{"formula": "low-density a-InGaZnO₄ (ρ = 5.24 g/cm³)", "case": "In atom (neighbours O at 2.07, 2.15, 2.21, 2.22, 2.24 and 2.27 Å; nearest metal Ga at 3.04 Å; 3.03 Å from the defect) at interstitial H (charge 0; as H on metal; nearest metals Zn at 1.7 Å, Zn at 1.8 Å, In at 3.0 Å, Zn at 3.1 Å and Ga at 3.5 Å)", "xc": "LAK on r2SCAN geometries", "remark": "a learned potential made the glass; the structure isn't a minimum in HSE06; this form is never the stable one in HSE06", "net s spin on the atom (in its PAW sphere) [electrons]": -0.001, "net p spin on the atom (in its PAW sphere) [electrons]": -0.001, "net d spin on the atom (in its PAW sphere) [electrons]": 0.000}